PBEsol gives the (111) surface of RhNi3 in Pm-3m (6.2 Å film) a density of states N(E) averaged over approximately E_F ± 0.2 eV of 1.688 states/eV per atom, a degree of spin polarisation around E_F of -56.55 %, a maximum spin magnetic moment on a single atom of 0.864 μ_B, a magneto-crystalline anisotropy energy per atom (positive values indicate an easy axis) of 0.066 meV/atom, a magnetocrystalline anisotropy energy per unit film area (positive for an easy axis) of 0.580 mJ/m² and an atomic orbital magnetic moment (most magnetic element) of 0.046 μ_B.
PBEsol predicts that a film, in (110) orientation, of MoNb (about 9 Å thick, with W for the outermost Nb) (remark: doubtful) has a density of states N(E) averaged over approximately E_F ± 0.2 eV of 0.669 states/eV per atom.
OFR2 predicts that ZrTi2V2N5 in I4/mmm has a density of states N(E) averaged over approximately E_F ± 0.2 eV of 0.576 states/eV per atom.
r2SCAN predicts that a film, in (001) orientation, of Ir2Rh (about 11 Å thick, with Co for the outermost Rh) has a density of states N(E) averaged over approximately E_F ± 0.2 eV of 1.118 states/eV per atom, a degree of spin polarisation around E_F of -0.11 % and a maximum spin magnetic moment on a single atom of 2.031 μ_B.
SG4 predicts that the (100) facet of monoclinic Al7Ca3Cu2 in #12 (13.5 Å film) has a density of states N(E) averaged over approximately E_F ± 0.2 eV of 0.468 states/eV per atom.
HSE06 predicts that the (100) facet of orthorhombic AsBaPt3 in #63 (12.7 Å film) has a density of states N(E) averaged over approximately E_F ± 0.2 eV of 0.212 states/eV per atom.
v2-sregTM predicts that the (110) surface of BaIn3Bi2 in C2/m (10.6 Å film) has a density of states N(E) averaged over approximately E_F ± 0.2 eV of 0.397 states/eV per atom.
HSE06 predicts that the (10-10) facet of trigonal N2OTi6 in #162 (4.5 Å film) has a density of states N(E) averaged over approximately E_F ± 0.2 eV of 0.446 states/eV per atom.
PBEsol predicts that the (001) facet of tetragonal Cr2W in #139 (8.8 Å film) has a density of states N(E) averaged over approximately E_F ± 0.2 eV of 1.069 states/eV per atom, a degree of spin polarisation around E_F of 16.95 % and a maximum spin magnetic moment on a single atom of 2.295 μ_B.
r2SCAN predicts that the (110) facet of tetragonal FeGaV in #107 (18.1 Å film) has a density of states N(E) averaged over approximately E_F ± 0.2 eV of 0.705 states/eV per atom.
PBEsol gives the (101) facet of tetragonal Al5Co4Pd in #123 (8.3 Å film) a density of states N(E) averaged over approximately E_F ± 0.2 eV of 0.656 states/eV per atom, a degree of spin polarisation around E_F of -24.72 % and a maximum spin magnetic moment on a single atom of 1.316 μ_B.
r2SCAN predicts that the (110) facet of cubic IrScYZn in #216 (9.5 Å film) has a density of states N(E) averaged over approximately E_F ± 0.2 eV of 0.769 states/eV per atom.
r2SCAN predicts that the (100) facet of monoclinic Au3Cu7 in #12 (19.9 Å film) has a density of states N(E) averaged over approximately E_F ± 0.2 eV of 0.255 states/eV per atom.
LDA predicts that rhombohedral AgCrTe2 in #166 has a density of states N(E) averaged over approximately E_F ± 0.2 eV of 0.170 states/eV per atom, an average band velocity magnitude at E_F of 3.238 10⁵ m/s, a degree of spin polarisation around E_F of 76.75 % and a maximum spin magnetic moment on a single atom of 3.471 μ_B.
r2SCAN gives PdZrSb2 in P4/nmm a density of states N(E) averaged over approximately E_F ± 0.2 eV of 0.358 states/eV per atom.
r2SCAN gives the (100) facet of tetragonal AsPdRh in #129 (3.9 Å film) a density of states N(E) averaged over approximately E_F ± 0.2 eV of 0.425 states/eV per atom.
r2SCAN predicts that the (10-11) surface of Fe2CoNi2 in R-3m (4.3 Å film) has a density of states N(E) averaged over approximately E_F ± 0.2 eV of 0.625 states/eV per atom, a degree of spin polarisation around E_F of -53.96 % and a maximum spin magnetic moment on a single atom of 3.130 μ_B.
r2SCAN+SOC predicts that the (001) facet of tetragonal Ag8Sn in #139 (8.1 Å film) (remark: doubtful) has a density of states N(E) averaged over approximately E_F ± 0.2 eV of 0.213 states/eV per atom.
r2SCAN gives monoclinic AuLaPdSn2 in #11 a density of states N(E) averaged over approximately E_F ± 0.2 eV of 0.403 states/eV per atom.
r2SCAN predicts that a film, in (100) orientation, of NiRh4Zn (about 13 Å thick (on the ordered crystal's own axes), with Fe for the outermost Ni) has a density of states N(E) averaged over approximately E_F ± 0.2 eV of 1.163 states/eV per atom, a degree of spin polarisation around E_F of 2.87 % and a maximum spin magnetic moment on a single atom of 3.444 μ_B.
PBEsol gives a film, in (110) orientation, of Ag2RuSc3 (about 9 Å thick (on the ordered crystal's own axes), with Cd for the outermost Ag) a density of states N(E) averaged over approximately E_F ± 0.2 eV of 0.873 states/eV per atom.
rVV10 gives a two-dimensional structure of tetragonal Nb2Te in #129 (1 layer) a density of states N(E) averaged over approximately E_F ± 0.2 eV of 0.780 states/eV per atom.
HSE06 gives the (110) surface of CrNi5Zn4 in P4/mmm (3.6 Å film) a density of states N(E) averaged over approximately E_F ± 0.2 eV of 0.479 states/eV per atom.
PBEsol gives a film, in (001) orientation, of In8Mg (about 10 Å thick, with Ga for the outermost In) (remark: doubtful) a density of states N(E) averaged over approximately E_F ± 0.2 eV of 0.290 states/eV per atom.
BEEF-vdW predicts that monoclinic Cu6MnPt2 in #12 (remark: not the ground state) has a density of states N(E) averaged over approximately E_F ± 0.2 eV of 0.353 states/eV per atom, a degree of spin polarisation around E_F of -8.32 % and a maximum spin magnetic moment on a single atom of 3.536 μ_B.
PBEsol gives orthorhombic N3ScTi2 in #71 a density of states N(E) averaged over approximately E_F ± 0.2 eV of 0.343 states/eV per atom, a polycrystalline shear modulus in the Voigt-Reuss-Hill approximation of 189.4 GPa, a Hill-averaged Young's modulus of 460.2 GPa, an isotropic Poisson ratio (VRH) of 0.215, a speed of sound (longitudinal, polycrystalline) of 10.07 km s⁻¹ and an aggregate shear-wave velocity V_S of 6.071 km s⁻¹.
r2SCAN+SOC predicts that the (111) facet of cubic BIr6Zr2 in #225 (18.6 Å film) has a density of states N(E) averaged over approximately E_F ± 0.2 eV of 0.391 states/eV per atom.
TASK predicts that the (110) facet of cubic AgAlAuY in #216 (4.8 Å film) (remark: doubtful) has a density of states N(E) averaged over approximately E_F ± 0.2 eV of 0.291 states/eV per atom.
HSE06 gives the (100) facet of tetragonal InPd7 in #139 (5.9 Å film) a density of states N(E) averaged over approximately E_F ± 0.2 eV of 0.662 states/eV per atom.
r2SCAN-L gives tetragonal MgRh2Ta in #123 a density of states N(E) averaged over approximately E_F ± 0.2 eV of 0.791 states/eV per atom and an average band velocity magnitude at E_F of 3.615 10⁵ m/s.
HSE06 predicts that orthorhombic AgAu2 in #63 has a density of states N(E) averaged over approximately E_F ± 0.2 eV of 0.244 states/eV per atom.
r2SCAN gives TaRh8 in I4/mmm a density of states N(E) averaged over approximately E_F ± 0.2 eV of 1.057 states/eV per atom.